{"compound": "L10 VRh", "system": "pressurized to 3 GPa", "method": "DFT-PBEsol", "calculated band gap [eV]": 0.00}
{"compound": "Ba₂ScAgO₄", "space_group": "P4/mmm, no. 123", "method": "SevenNet-0 (machine-learned potential)", "bulk modulus [GPa]": 76}
{"compound": "LaGa₂Si₂", "space_group": "P3̄m1, no. 164", "method": "SevenNet-0 (machine-learned potential)", "lowest Γ-point phonon frequency excluding acoustic modes (imaginary reported as negative) [cm⁻¹]": 56.70}
{"compound": "delafossite CuInO₂", "space_group": "R3̄m, no. 166", "system": "strained +2.25% in shear between [0001] and [112̄0]", "method": "hybrid DFT (HSE06)", "calculated minimum direct energy gap [eV]": 2.646, "ΔE vs. the undeformed cell [meV/atom]": 0.417, "shear stress [GPa]": 0.434}
{"compound": "Au₃AgSn₃", "space_group": "Cm, no. 8", "system": "in the Ni₃AgSn₃ lattice", "method": "DFT-PBEsol", "N(E) within ~0.2 eV of EF [states/eV per atom]": 0.285}
{"compound": "NpGa3", "space_group": "P4/mmm", "system": "+2.25% uniaxial strain along [110], other dimensions held", "method": "PET-OMat-S (machine-learned potential)", "remark": "not the ground state", "ΔE vs. the undeformed cell [meV/atom]": 3.919, "applied uniaxial stress (σ > 0 for tension) [GPa]": 2.707}
{"compound": "In₆NSb₅", "space_group": "Pmm2, no. 25", "method": "PET-OMAD-S (machine-learned potential)", "bulk modulus [GPa]": 46}
{"compound": "CrOCl", "system": "nanosheet", "method": "LAK", "maximum site-projected spin moment [Bohr magnetons]": 2.911}
{"compound": "Cs2FeSe2O6", "space_group": "R-3m", "method": "OFR2", "maximum site-projected spin moment [Bohr magnetons]": 3.586}
{"compound": "Pb2GeTe3", "space_group": "Immm", "system": "on the lattice of Sn2GeTe3", "method": "hybrid DFT (HSE06)", "calculated minimum direct energy gap [eV]": 0.755}
{"compound": "Au₃Ag₇", "space_group": "C2/m, no. 12", "method": "DFT-PBEsol", "bulk modulus [GPa]": 136}
{"compound": "BaCa₂GaO₄F", "space_group": "I4/mcm, no. 140", "system": "in the BaSr₂GaO₄F lattice", "method": "DFT (r2SCAN)", "effective mass of electrons [m_e]": 0.41}
{"compound": "Na₂HgSiSe₃Te", "space_group": "Cm, no. 8", "method": "DFT-PBEsol", "formation energy from the elements [eV atom⁻¹]": -0.57}
{"compound": "InCr₄NiSe₈", "space_group": "F4̄3m, no. 216", "system": "+2.25% [001] uniaxial strain", "method": "DFT-PBEsol", "remark": "doubtful", "net magnetic moment μ [μB/atom]": 0.78}
{"compound": "Ba₂ZnSeO₆", "space_group": "Fm3̄m, no. 225", "method": "vdW-DF3-opt2", "lowest Γ-point phonon frequency excluding acoustic modes (imaginary reported as negative) [cm⁻¹]": 131.5}
{"compound": "ordered Rb₁.₅Na₀.₅AuSb", "space_group": "Pm, no. 6", "system": "in the K₃NaAu₂Sb₂ lattice", "method": "hybrid DFT (HSE06)", "calculated band gap [eV]": 1.36}